Al5GaP3As3 (P3m1), +2% biaxial strain in the (0001) plane by DFT (r2SCAN) → lattice strain perpendicular to the (0001) planes -0.926 %